CuW₃ [Fm-3m, cubic] by LDA -> density of states at the Fermi level 1.140 states/eV per atom
YCd₄PO₄ [P4/mmm, tetragonal] by PBE -> density of states at the Fermi level 0.018 states/eV per atom, shear modulus (VRH average) 35.27 GPa, Young's modulus (Voigt–Reuss–Hill average) 93.22 GPa, c11 149.1 GPa, c12 86.62 GPa, c13 46.73 GPa
GeSe₂ [P-3m1, trigonal] by PBEsol -> density of states at the Fermi level 0.325 states/eV per atom, mean magnitude of the group velocity on the Fermi surface 3.139 10⁵ m/s
RuWC₂ [P3m1, trigonal] by PBEsol (remark: doubtful) -> density of states at the Fermi level 0.347 states/eV per atom
Ir₂TlSi₂ [P-3m1, trigonal] by optB86b-vdW -> density of states at the Fermi level 0.279 states/eV per atom
PtSTe [P-6m2, hexagonal] by PBE -> density of states at the Fermi level 0.587 states/eV per atom
Ti₂HfCN₂ [I4/mmm, tetragonal] by PBE -> density of states at the Fermi level 0.390 states/eV per atom
Al2PBi [R-3m], +2.4% biaxial strain in the (0001) plane, other dimensions held by PBEsol -> density of states at the Fermi level 0.426 states/eV per atom, mean magnitude of the group velocity on the Fermi surface 9.383 10⁵ m/s, energy difference ΔE with respect to the unstrained lattice 12.62 meV per atom, average of the two in-plane principal stresses (tension taken as positive) 3.852 GPa
CdCu₃O₄ [Pm, monoclinic], at 10 GPa by PW91+U -> density of states at the Fermi level 0.518 states/eV per atom
PtNiSi₂ [Pmc2₁, orthorhombic], -2.25% biaxial strain in the (001) plane by RPBE -> density of states at the Fermi level 0.243 states/eV per atom
ordered Cs₀.₂K₀.₈ [C2/m, monoclinic] by RPBE (remark: doubtful) -> density of states at the Fermi level 0.760 states/eV per atom
TiNbO₄ [I-4m2, tetragonal], at 7.5 GPa by rSCAN -> density of states at the Fermi level 0.651 states/eV per atom
cubic perovskite SrNbO₃, +2.4% biaxial strain in the (001) plane, other dimensions held by SCAN (remark: doubtful: the k-mesh, or the interpolation on it, may be too coarse) -> density of states at the Fermi level 0.269 states/eV per atom
CrB-type NiB by PW91 -> density of states at the Fermi level 0.279 states/eV per atom, mean magnitude of the group velocity on the Fermi surface 4.708 10⁵ m/s
CaZrSi₂ [Amm2, orthorhombic] by PBEsol -> density of states at the Fermi level 0.472 states/eV per atom, mean magnitude of the group velocity on the Fermi surface 4.104 10⁵ m/s
AgCuAl₂ [P2/m, monoclinic], +2.4% biaxial strain in the (001) plane by PBE (remark: doubtful) -> density of states at the Fermi level 0.303 states/eV per atom
TiCoCu₂ [P4mm, tetragonal], +1.5% biaxial strain in the (001) plane by r²SCAN -> density of states at the Fermi level 0.458 states/eV per atom, mean magnitude of the group velocity on the Fermi surface 3.504 10⁵ m/s
HgPb₂Sn [Cm, monoclinic], at 6 GPa by LDA (VWN) -> density of states at the Fermi level 0.457 states/eV per atom, mean magnitude of the group velocity on the Fermi surface 11.04 10⁵ m/s
Si₄Ge₃C [P-43m, cubic], +3% biaxial strain in the (001) plane by GFN1-xTB (tight binding) -> density of states at the Fermi level 0.122 states/eV per atom, energy difference ΔE with respect to the unstrained lattice 14.59 meV per atom, average of the two in-plane principal stresses (tension taken as positive) 3.858 GPa
WC-type VN by PBE -> density of states at the Fermi level 0.131 states/eV per atom
Y₂MnCoPb₂ [P-4m2, tetragonal] by PBEsol -> density of states at the Fermi level 0.753 states/eV per atom, spin polarization near the Fermi level 30.57 %, maximum spin magnetic moment on a single atom 3.337 μ_B
InBSbAs [Pmm2, orthorhombic] by revPBE -> density of states at the Fermi level 0.516 states/eV per atom, mean magnitude of the group velocity on the Fermi surface 5.968 10⁵ m/s
Zn₂PI [P-6m2, hexagonal] by r2SCAN+SOC -> density of states at the Fermi level 0.161 states/eV per atom, mean magnitude of the group velocity on the Fermi surface 4.876 10⁵ m/s
AgInSe₂ [P3m1, trigonal] by RPBE -> density of states at the Fermi level 0.245 states/eV per atom